First-principles data

compound & case & functional & remark & result \\
\hline
clean anatase TiO$_2$(101) & reaction SiCl4 → SiCl3* + Cl* (dissociative adsorption), simulation box cross-sectional area: 1.16 nm2 & HSE06-D3(BJ)//r2SCAN+rVV10 & - & calculated thin-slab E$_g$ including surface states prior to reaction 4.04 eV; E$_{HOMO}$ − E$_{vac}$ of the slab before the reaction step -8.58 eV; lowest unoccupied orbital energy of the unreacted slab on the vacuum scale -4.54 eV; calculated HOMO–LUMO gap of the thin slab at the TS (including surface states) 3.96 eV; calculated electronic gap of the thin slab model with its surface states after reaction and before any product desorbs 3.46 eV \\
amorphous In-Ga-Zn oxide (In:Ga:Zn = 1:3:6) & O atom (bonded to 3 Zn; 3.90 Å from the defect) at interstitial H (charge +1; as a hydroxyl; nearest metals Zn at 2.4 Å, Zn at 2.4 Å, Zn at 2.6 Å, Ga at 2.8 Å and Zn at 2.8 Å) & HSE06 on r2SCAN geometries & such values missed their lab check; a learned potential made the glass; includes a lasting rearrangement of the glass & ¹⁷O quadrupolar coupling constant C_Q 3.83 MHz \\
a-Si$_3$N$_4$ with 4.3 NH$_2$/nm² and 4.3 NH/nm² & C atom (bonded to 3 H and N; C-N 1.46 Å) of intact adsorbed Zr(NMe2)4, adsorbed at a surface density of 0.86 × 10¹⁴ per cm² & PBEsol ΔSCF on r2SCAN+rVV10 geometries & not checked against measurements; one small patch, and a learned potential made the glass; the surface is metastable, as it has a lower form; partly dissociated, with a bond stretched by over 18%; a bond of the surface opens & C 1s core-level shift (CLS) vs. gas-phase Zr(NMe2)4 C bonded to 3 H and N, mean of 8 alike atoms -1.83 eV \\
heavily doped Si (Fd-3m) with S substituting for 1.56% of the host atoms (7.7×10²⁰ cm⁻³) & periodic dopants in charge state q = 0, undoped lattice parameters from r2SCAN, w/o SOC & HSE06 on r2SCAN geometries & not checked against measurements; its carriers are neither clearly free nor bound & calculated E$_g$ between filled and empty bands (doped supercell, sampled k-points) 0.026 eV \\
Zn_Si near the interface of an a-SiO$_2$ layer on a-InGaZnO$_4$ (model #2) & site in the amorphous SiO$_2$ film, 1.9 Å off interface 2, CN = 4 (O) & TASK & one site in one model; a metastable level in HSE06; includes a wider rearrangement of the stack; not converged with the cell's size; the same calculation in HSE06 missed its lab check & thermodynamic transition level ε(-1/-2) relative to the valence band maximum of amorphous InGaZnO$_4$ 0.68 eV \\
reaction cyclo[C(CH$_2$CH$_3$)CH$_2$CH$_2$CHCH]* → EtCpH* + H* on Ir(100) & EtCpH: 1-ethylcyclopentadiene & rev-vdW-DF2 & not checked against measurements & ΔE of reaction with adsorbates at infinite separation -0.87 eV \\
gas-phase dissociative ionization e⁻ + BMe2(NiPr2) → BMe(NiPr2) + CH3⁺ + 2 e⁻ & - & r2SCAN-D4//ωB97X-D3(BJ) & not checked against measurements & E$_{th}$ (thermochemical, 0 K) 13.99 eV \\
gallium arsenide & As–H defect pair (As$_{Ga}$–H$_{i}$), M$_{tot}$ = 0 μ_B at q = +1, M$_{tot}$ = 1 μ_B at q = 0, metastable state at q = +1 & HISS & one charge is never the lowest (negative U); such values missed their lab check & spectral width of the emission at T = 0 K (e⁻ capture, initial q = +1) 0.14 eV; emission FWHM at 0 K for hole capture in charge state 0 0.13 eV \\